[r2SCAN+rVV10] a-Ge–Sb–S (30 at.% Ge, 21 at.% Sb and 49 at.% S) (remark: a learned potential made the glass): density = 3.983 g/cm³, Young's modulus = 27.5 GPa, mean coordination = 2.82, mean bond length = 2.432 Å, formation energy = -0.155 eV/atom
[r2SCAN+rVV10] amorphous Si75Zr25 oxynitride with 25% N (remark: a learned potential made the glass): density = 3.180 g/cm³, Young's modulus = 101 GPa, mean coordination of the cations = 4.38, mean bond length = 1.797 Å, formation energy = -2.56 eV/atom
[r2SCAN+rVV10] amorphous Ge21Sb13S40Te26 (remark: a learned potential made the glass): density = 4.261 g/cm³, Young's modulus = 20.9 GPa, mean coordination = 2.57, mean bond length = 2.472 Å, formation energy = -0.153 eV/atom
[r2SCAN+rVV10] a-SiNaOx (Si:Na = 94:6) (remark: a learned potential made the glass): density = 2.234 g/cm³, Young's modulus = 67.4 GPa, mean coordination of the cations = 4.04, mean bond length = 1.679 Å, formation energy = -2.94 eV/atom
[r2SCAN+rVV10] amorphous Ti62Pb38 oxide (remark: a learned potential made the glass): density = 5.906 g/cm³, Young's modulus = 63.3 GPa, mean coordination of the cations = 5.53, mean bond length = 2.164 Å, formation energy = -2.73 eV/atom
[r2SCAN+rVV10] a-Ge–Se (47 at.% Ge and 53 at.% Se) (remark: a learned potential made the glass): density = 4.691 g/cm³, Young's modulus = 27.5 GPa, mean coordination = 2.93, mean bond length = 2.475 Å, formation energy = -0.138 eV/atom
[r2SCAN+rVV10] a-Sb–Te–Se (10 at.% Sb, 21 at.% Te and 69 at.% Se) (remark: a learned potential made the glass): density = 4.890 g/cm³, Young's modulus = 15.9 GPa, mean bond length = 2.551 Å, formation energy = 0.0381 eV/atom
[r2SCAN+rVV10] amorphous Sb34Ge5Se56S5 (remark: a learned potential made the glass): density = 4.972 g/cm³, Young's modulus = 18.2 GPa, mean coordination = 2.51, mean bond length = 2.585 Å, formation energy = -0.204 eV/atom
[r2SCAN+rVV10] a-Ge0.3Ga0.25Sn0.25W0.2Ox (remark: a learned potential made the glass): density = 5.210 g/cm³, Young's modulus = 68.3 GPa, mean coordination of the cations = 4.89, mean bond length = 1.898 Å, formation energy = -1.87 eV/atom
[r2SCAN+rVV10] a-Ge–Te–S (17 at.% Ge, 33 at.% Te and 50 at.% S) (remark: a learned potential made the glass): density = 3.847 g/cm³, Young's modulus = 16.4 GPa, mean coordination = 2.41, mean bond length = 2.388 Å, formation energy = -0.0852 eV/atom
[r2SCAN+rVV10] a-Sb–Te–S (5 at.% Sb, 45 at.% Te and 50 at.% S) (remark: a learned potential made the glass): density = 4.328 g/cm³, Young's modulus = 16.3 GPa, mean coordination = 2.22, mean bond length = 2.520 Å, formation energy = 0.101 eV/atom
[r2SCAN+rVV10] amorphous Si77B15Y8 oxide (remark: a learned potential made the glass): density = 2.435 g/cm³, Young's modulus = 61.7 GPa, mean coordination of the cations = 3.98, mean bond length = 1.670 Å, formation energy = -2.96 eV/atom
[a learned potential] a-Mg0.57Al0.35Ta0.08Ox: density = 3.646 g/cm³, number density = 86.12 atoms/nm³, mean coordination of the cations = 4.789
[r2SCAN+rVV10] amorphous Bi39Ta37Zr24 oxide (remark: a learned potential made the glass): density = 7.797 g/cm³, Young's modulus = 80.1 GPa, mean coordination of the cations = 5.94, mean bond length = 2.156 Å, formation energy = -2.64 eV/atom
[r2SCAN+rVV10] amorphous zirconium titanium oxide (Ti/(Zr+Ti) = 0.39) (remark: a learned potential made the glass): density = 4.986 g/cm³, Young's modulus = 143 GPa, mean coordination of the cations = 6.31, mean bond length = 2.070 Å, formation energy = -3.53 eV/atom
[r2SCAN+rVV10] a-Si0.7B0.25Zr0.05Ox (remark: a learned potential made the glass): density = 2.271 g/cm³, Young's modulus = 51.4 GPa, mean coordination of the cations = 3.80, mean bond length = 1.594 Å, formation energy = -2.90 eV/atom
[a learned potential] a-Ge–As–S (25 at.% Ge, 20 at.% As and 55 at.% S): density = 3.035 g/cm³, number density = 36.00 atoms/nm³, mean coordination = 2.693
[r2SCAN+rVV10] a-Si-Y-O-N (cation ratio Si:Y = 72:28, N/(N+O) = 0.35) (remark: a learned potential made the glass): density = 3.534 g/cm³, Young's modulus = 123 GPa, mean coordination of the cations = 4.69, mean bond length = 1.939 Å, formation energy = -2.50 eV/atom
[r2SCAN+rVV10] a-Zn0.7W0.2Ge0.1Ox (remark: a learned potential made the glass): density = 5.845 g/cm³, Young's modulus = 66.6 GPa, mean coordination of the cations = 4.46, mean bond length = 1.933 Å, formation energy = -1.81 eV/atom
[r2SCAN+rVV10] a-Si0.57Al0.27Zn0.16Ox (remark: a learned potential made the glass): density = 2.852 g/cm³, Young's modulus = 83.8 GPa, mean coordination of the cations = 4.05, mean bond length = 1.730 Å, formation energy = -2.84 eV/atom
[r2SCAN+rVV10] amorphous Si55B45 oxide (remark: a learned potential made the glass): density = 2.093 g/cm³, Young's modulus = 42.3 GPa, mean coordination of the cations = 3.55, mean bond length = 1.523 Å, formation energy = -2.78 eV/atom
[r2SCAN+rVV10] a-Si-Al-O-N (cation ratio Si:Al = 94:6, N/(N+O) = 0.28) (remark: a learned potential made the glass): density = 2.498 g/cm³, Young's modulus = 111 GPa, mean coordination of the cations = 3.98, mean bond length = 1.669 Å, formation energy = -2.34 eV/atom
[r2SCAN+rVV10] amorphous silicon germanium oxide (Ge/(Si+Ge) = 0.47) (remark: a learned potential made the glass): density = 2.840 g/cm³, Young's modulus = 53.7 GPa, mean coordination of the cations = 4.02, mean bond length = 1.681 Å, formation energy = -2.37 eV/atom
[r2SCAN+rVV10] a-Al-Si-O-N (cation ratio Al:Si = 70:30, N/(N+O) = 0.25) (remark: a learned potential made the glass): density = 2.990 g/cm³, Young's modulus = 157 GPa, mean coordination of the cations = 4.32, mean bond length = 1.786 Å, formation energy = -2.60 eV/atom
[r2SCAN+rVV10] amorphous Ge5Te50S45 (remark: a learned potential made the glass): density = 4.335 g/cm³, Young's modulus = 15.7 GPa, mean coordination = 2.23, mean bond length = 2.494 Å, formation energy = 0.0729 eV/atom
[r2SCAN+rVV10] a-Ta0.5Bi0.36Ti0.14Ox (remark: a learned potential made the glass): density = 7.578 g/cm³, Young's modulus = 74.0 GPa, mean coordination of the cations = 5.60, mean bond length = 2.085 Å, formation energy = -2.58 eV/atom
[r2SCAN+rVV10] a-Ga0.3Si0.3W0.2Zn0.2Ox (remark: a learned potential made the glass): density = 4.344 g/cm³, Young's modulus = 54.2 GPa, mean coordination of the cations = 4.29, mean bond length = 1.807 Å, formation energy = -2.28 eV/atom
[a learned potential] a-Ge–As–S (25 at.% Ge, 24 at.% As and 51 at.% S): density = 3.197 g/cm³, number density = 36.68 atoms/nm³, mean coordination = 2.73
[r2SCAN+rVV10] a-Si-B-O-N (cation ratio Si:B = 75:25, N/(N+O) = 0.65) (remark: a learned potential made the glass): density = 2.573 g/cm³, Young's modulus = 154 GPa, mean coordination of the cations = 3.72, mean bond length = 1.653 Å, formation energy = -1.55 eV/atom
[r2SCAN+rVV10] a-Si-La-O-N (cation ratio Si:La = 94:6, N/(N+O) = 0.35) (remark: a learned potential made the glass): density = 2.803 g/cm³, Young's modulus = 117 GPa, mean coordination of the cations = 4.15, mean bond length = 1.756 Å, formation energy = -2.22 eV/atom
[r2SCAN+rVV10] a-Ga–Si–Se (25 at.% Ga, 15 at.% Si and 60 at.% Se) (remark: a learned potential made the glass): density = 4.170 g/cm³, Young's modulus = 27.5 GPa, mean coordination = 2.96, mean bond length = 2.387 Å, formation energy = -0.478 eV/atom
[r2SCAN+rVV10] amorphous Zn68In32 oxide (remark: a learned potential made the glass): density = 6.110 g/cm³, Young's modulus = 96.4 GPa, mean coordination of the cations = 4.59, mean bond length = 2.052 Å, formation energy = -1.61 eV/atom